Simulation summary

Crystal  Symmetry  Theory  Remark  Net magnetic moment [μB/atom]
PSe2Ti2  P63/mmc  r²SCAN  -  0.00
AlC3Hf2W2  P63/mmc  r²SCAN  -  0.00
CdHfMgS4  Imma  r²SCAN+rVV10  -  0.00
AlSe3Si2Zr3  P-4m2  r²SCAN  -  0.00
Au4B2Ca3F32  P3  r²SCAN+rVV10  -  0.00
CsRbSc6Hf8N16  P2/m  r²SCAN  -  0.00
As3Ba5O  I4/mcm  r²SCAN+rVV10  -  0.00
CdMgSe2  P-4m2  r²SCAN+rVV10  -  0.00
InVO4  Cmcm  HSE06  -  0.00
CaMo2F14  R-3  r²SCAN+U+rVV10  -  0.00
F35K16Mg9NSr2  Imm2  r²SCAN+rVV10  -  0.00
TlScO3  R-3  HSE06  -  0.00
Ge4O10Pb  Pnnm  r²SCAN+rVV10  -  0.00
BK3P2  P4/mbm  r²SCAN  -  0.00
Ba6Sr4Ac2Cu3O6N6  Immm  r²SCAN  the magnetic order is undecided  0.04
Zn2TeS  I-42d  r²SCAN+rVV10  -  0.00
Os8Si2Ti7V2  I4/mmm  r²SCAN  -  0.00
CrGe3Te5  P3m1  r²SCAN+rVV10  the magnetic order is undecided  0.00
Hf3NiSb7  Pnma  r²SCAN  -  0.00
GeO6Si2  C2/c  r²SCAN+rVV10  -  0.00
OsPt3  R-3m  r²SCAN  -  0.00
Ag3Mg2AsO6  P3112  r²SCAN  -  0.00
Br2F2Pt  P21/c  r²SCAN+rVV10  -  0.00
InAlAs2  Pna21  r²SCAN  -  0.00